Computed values

formula & space group & system & functional & result \\
\hline
Ti$_{24}$S$_{25}$ & C2 & - & a learned potential, on slabs that it relaxed and DFT didn't & ⟨γ⟩_Wulff (MLIP-relaxed slabs, not DFT-relaxed) 1.27 J/m2; Wulff area fraction of the main facet family from slabs relaxed with a machine-learning potential but not with DFT 49 %; flatness of the Wulff polyhedron based on surface slabs relaxed only with a machine-learned force field 2; elongation of the Wulff polyhedron based on surface slabs relaxed by a machine-learned force field instead of DFT 1.02; sphericity Ψ of the Wulff construction from slabs optimized with a machine-learned interatomic potential and not with DFT 0.82 \\
KIr2ZnGe2 & P4/nmm & - & a learned potential, on slabs that it relaxed and DFT didn't & ⟨γ⟩_Wulff (MLIP-relaxed slabs, not DFT-relaxed) 0.30 J/m2; Wulff area fraction of the main facet family from slabs relaxed with a machine-learning potential but not with DFT 82 %; flatness of the Wulff polyhedron based on surface slabs relaxed only with a machine-learned force field 8.88; elongation of the Wulff polyhedron based on surface slabs relaxed by a machine-learned force field instead of DFT 1; sphericity Ψ of the Wulff construction from slabs optimized with a machine-learned interatomic potential and not with DFT 0.47 \\
Hf$_2$Ta$_5$Ge$_2$C$_6$ & P-3m1 & face: (1 0 5) & a learned potential, on slabs that it relaxed and DFT didn't & ⟨γ⟩_Wulff (MLIP-relaxed slabs, not DFT-relaxed) 1.69 J/m2; Wulff area fraction of the main facet family from slabs relaxed with a machine-learning potential but not with DFT 56 %; flatness of the Wulff polyhedron based on surface slabs relaxed only with a machine-learned force field 1.99; elongation of the Wulff polyhedron based on surface slabs relaxed by a machine-learned force field instead of DFT 1; sphericity Ψ of the Wulff construction from slabs optimized with a machine-learned interatomic potential and not with DFT 0.79; {105} contribution to the surface area of the equilibrium crystal shape (ECS), from slabs optimized with an ML potential rather than DFT 56 % \\
Ca$_8$Sn & I4/mmm & face: (0 0 1) & a learned potential, on slabs that it relaxed and DFT didn't & ⟨γ⟩_Wulff (MLIP-relaxed slabs, not DFT-relaxed) 0.52 J/m2; Wulff area fraction of the main facet family from slabs relaxed with a machine-learning potential but not with DFT 32 %; flatness of the Wulff polyhedron based on surface slabs relaxed only with a machine-learned force field 1; elongation of the Wulff polyhedron based on surface slabs relaxed by a machine-learned force field instead of DFT 1.14; sphericity Ψ of the Wulff construction from slabs optimized with a machine-learned interatomic potential and not with DFT 0.95; {001} contribution to the surface area of the equilibrium crystal shape (ECS), from slabs optimized with an ML potential rather than DFT 8 % \\
Na$_2$Sr$_4$Zn$_5$Si$_5$ & R3m & - & a learned potential, on slabs that it relaxed and DFT didn't & ⟨γ⟩_Wulff (MLIP-relaxed slabs, not DFT-relaxed) 0.38 J/m2; Wulff area fraction of the main facet family from slabs relaxed with a machine-learning potential but not with DFT 75 %; flatness of the Wulff polyhedron based on surface slabs relaxed only with a machine-learned force field 5.56; elongation of the Wulff polyhedron based on surface slabs relaxed by a machine-learned force field instead of DFT 1; sphericity Ψ of the Wulff construction from slabs optimized with a machine-learned interatomic potential and not with DFT 0.58 \\
Cs3V13O28F12 & I-43m & - & a learned potential, on slabs that it relaxed and DFT didn't & ⟨γ⟩_Wulff (MLIP-relaxed slabs, not DFT-relaxed) 0.18 J/m2; Wulff area fraction of the main facet family from slabs relaxed with a machine-learning potential but not with DFT 84 %; flatness of the Wulff polyhedron based on surface slabs relaxed only with a machine-learned force field 1; elongation of the Wulff polyhedron based on surface slabs relaxed by a machine-learned force field instead of DFT 1; sphericity Ψ of the Wulff construction from slabs optimized with a machine-learned interatomic potential and not with DFT 0.87 \\
tetraindium triselenide (In$_4$Se$_3$) & Pnnm & - & a learned potential, on slabs that it relaxed and DFT didn't & ⟨γ⟩_Wulff (MLIP-relaxed slabs, not DFT-relaxed) 0.50 J/m2; Wulff area fraction of the main facet family from slabs relaxed with a machine-learning potential but not with DFT 22 %; flatness of the Wulff polyhedron based on surface slabs relaxed only with a machine-learned force field 1.15; elongation of the Wulff polyhedron based on surface slabs relaxed by a machine-learned force field instead of DFT 1.28; sphericity Ψ of the Wulff construction from slabs optimized with a machine-learned interatomic potential and not with DFT 0.93 \\
NaSc6N2 & P3 & - & a learned potential, on slabs that it relaxed and DFT didn't & ⟨γ⟩_Wulff (MLIP-relaxed slabs, not DFT-relaxed) 0.53 J/m2; Wulff area fraction of the main facet family from slabs relaxed with a machine-learning potential but not with DFT 72 %; flatness of the Wulff polyhedron based on surface slabs relaxed only with a machine-learned force field 4.91; elongation of the Wulff polyhedron based on surface slabs relaxed by a machine-learned force field instead of DFT 1; sphericity Ψ of the Wulff construction from slabs optimized with a machine-learned interatomic potential and not with DFT 0.61 \\
NbCo6Sn3 & P63/m & - & a learned potential, on slabs that it relaxed and DFT didn't & ⟨γ⟩_Wulff (MLIP-relaxed slabs, not DFT-relaxed) 1.37 J/m2; Wulff area fraction of the main facet family from slabs relaxed with a machine-learning potential but not with DFT 55 %; flatness of the Wulff polyhedron based on surface slabs relaxed only with a machine-learned force field 1; elongation of the Wulff polyhedron based on surface slabs relaxed by a machine-learned force field instead of DFT 1.33; sphericity Ψ of the Wulff construction from slabs optimized with a machine-learned interatomic potential and not with DFT 0.93 \\
Ba$_2$La$_2$Zn$_{13}$ & I4/mmm & - & a learned potential, on slabs that it relaxed and DFT didn't & ⟨γ⟩_Wulff (MLIP-relaxed slabs, not DFT-relaxed) 0.83 J/m2; Wulff area fraction of the main facet family from slabs relaxed with a machine-learning potential but not with DFT 36 %; flatness of the Wulff polyhedron based on surface slabs relaxed only with a machine-learned force field 1.7; elongation of the Wulff polyhedron based on surface slabs relaxed by a machine-learned force field instead of DFT 1; sphericity Ψ of the Wulff construction from slabs optimized with a machine-learned interatomic potential and not with DFT 0.91 \\
Fe5Zn3Sb & I4/m & - & a learned potential, on slabs that it relaxed and DFT didn't & ⟨γ⟩_Wulff (MLIP-relaxed slabs, not DFT-relaxed) 0.96 J/m2; Wulff area fraction of the main facet family from slabs relaxed with a machine-learning potential but not with DFT 68 %; flatness of the Wulff polyhedron based on surface slabs relaxed only with a machine-learned force field 1; elongation of the Wulff polyhedron based on surface slabs relaxed by a machine-learned force field instead of DFT 1.63; sphericity Ψ of the Wulff construction from slabs optimized with a machine-learned interatomic potential and not with DFT 0.86 \\
NaBa5As2O & I4/mcm & face: (0 0 1) & a learned potential, on slabs that it relaxed and DFT didn't & ⟨γ⟩_Wulff (MLIP-relaxed slabs, not DFT-relaxed) 0.47 J/m2; Wulff area fraction of the main facet family from slabs relaxed with a machine-learning potential but not with DFT 34 %; flatness of the Wulff polyhedron based on surface slabs relaxed only with a machine-learned force field 1.13; elongation of the Wulff polyhedron based on surface slabs relaxed by a machine-learned force field instead of DFT 1; sphericity Ψ of the Wulff construction from slabs optimized with a machine-learned interatomic potential and not with DFT 0.97; {001} contribution to the surface area of the equilibrium crystal shape (ECS), from slabs optimized with an ML potential rather than DFT 7 % \\
SCBO (SrCu$_2$(BO$_3$)$_2$) & I-42m & - & a learned potential, on slabs that it relaxed and DFT didn't & ⟨γ⟩_Wulff (MLIP-relaxed slabs, not DFT-relaxed) 0.68 J/m2; Wulff area fraction of the main facet family from slabs relaxed with a machine-learning potential but not with DFT 87 %; flatness of the Wulff polyhedron based on surface slabs relaxed only with a machine-learned force field 1.9; elongation of the Wulff polyhedron based on surface slabs relaxed by a machine-learned force field instead of DFT 1; sphericity Ψ of the Wulff construction from slabs optimized with a machine-learned interatomic potential and not with DFT 0.81 \\
potassium thiogallate (KGaS$_2$) & I-42d & face: (0 0 1) & a learned potential, on slabs that it relaxed and DFT didn't & ⟨γ⟩_Wulff (MLIP-relaxed slabs, not DFT-relaxed) 0.51 J/m2; Wulff area fraction of the main facet family from slabs relaxed with a machine-learning potential but not with DFT 46 %; flatness of the Wulff polyhedron based on surface slabs relaxed only with a machine-learned force field 1; elongation of the Wulff polyhedron based on surface slabs relaxed by a machine-learned force field instead of DFT 1.19; sphericity Ψ of the Wulff construction from slabs optimized with a machine-learned interatomic potential and not with DFT 0.92; {001} contribution to the surface area of the equilibrium crystal shape (ECS), from slabs optimized with an ML potential rather than DFT 2 % \\
La$_2$WO$_6$ & P2$_1$/c & - & a learned potential, on slabs that it relaxed and DFT didn't & ⟨γ⟩_Wulff (MLIP-relaxed slabs, not DFT-relaxed) 1.03 J/m2; Wulff area fraction of the main facet family from slabs relaxed with a machine-learning potential but not with DFT 26 %; flatness of the Wulff polyhedron based on surface slabs relaxed only with a machine-learned force field 1.16; elongation of the Wulff polyhedron based on surface slabs relaxed by a machine-learned force field instead of DFT 1.11; sphericity Ψ of the Wulff construction from slabs optimized with a machine-learned interatomic potential and not with DFT 0.93 \\
Cs$_3$Ga$_{13}$As$_{10}$ & Pm-3 & - & a learned potential, on slabs that it relaxed and DFT didn't & ⟨γ⟩_Wulff (MLIP-relaxed slabs, not DFT-relaxed) 0.63 J/m2; Wulff area fraction of the main facet family from slabs relaxed with a machine-learning potential but not with DFT 48 %; flatness of the Wulff polyhedron based on surface slabs relaxed only with a machine-learned force field 1; elongation of the Wulff polyhedron based on surface slabs relaxed by a machine-learned force field instead of DFT 1; sphericity Ψ of the Wulff construction from slabs optimized with a machine-learned interatomic potential and not with DFT 0.98 \\